Calculated properties

Formula  Space group  Case  Method  Remark  Result  experiment
ordered Sn₀.₅Si₀.₅C  P-4m2  (110) plane strained biaxially by -3%  MACE-MPA-0 (machine-learned potential)  without LO-TO splitting  highest zone-center phonon frequency 664 cm-1  -
wurtzite tin monocarbide  P6₃mc  (0001) plane strained biaxially by +0.75%  DFT-PBEsol  -  calculated band gap 0.9 eV  -
MoP  P-6m2  -  DFT-PBE  -  density of states within about 0.2 eV of the Fermi level 0.404 states/eV per atom; mean Fermi velocity 6.044 10⁵ m/s  -
manganese gallium nitride  Pm-3m  -  DFT-PBE  -  net magnetic moment 0.6 μB/atom  -
Hf3ZrS7Se  Cm  -  PBE+D3(BJ)  doubtful  mean electron effective mass 0.50 m_e  -
Cu2BiS3  P21/c  +0.75% uniaxial strain along [100]  DFT-PBEsol  -  lattice constant a 6.864 Å; lattice constant b 6.558 Å; lattice constant c 12.85 Å; density 5.693 g/cm³; mean distance to the nearest neighbour 2.263 Å; shortest distance from S to its first shell of neighbours 2.120 Å  -
Fe4N  Pm-3m  -  DFT-PBEsol  -  density of states within about 0.2 eV of the Fermi level 1.207 states/eV per atom; spin polarisation near the Fermi level -35.66 %; largest spin moment on one atom 2.945 μB  ordered moment 2 μB (for Fe, face-centre site)
Zr₂SrBaO₆  P4/mmm  -  B3LYP  -  calculated band gap 5.1 eV  -
ordered Ge₀.₂₅Si₀.₇₅  Pmc2₁  -  Tersoff (force field)  -  lowest optical phonon at the zone centre (negative if imaginary) 120.9 cm⁻¹  -
Al₃TaLaSr₃O₁₂  Amm2  -  DFT-PBEsol  -  density of states within about 0.4 eV of the Fermi level 0.252 states/eV per atom  -
magnesium silicon nitride  R3m  -  DFT-PBEsol  -  density 3.076 g/cm³; mean distance to the nearest neighbour 1.785 Å; lattice constant a 3.075 Å; lattice constant c 15.90 Å; mean distance from the Si site to its first shell of neighbours 1.641 Å  MgSiN2 (Pna21): density 3140 kg/m³ (ceramic, 300 K)
germanium(IV) selenide  I-42d  -  PBE0@PBE  -  calculated smallest direct gap 3.195 eV  GeSe2 (P21/c): band gap 2.5 eV (crystalline)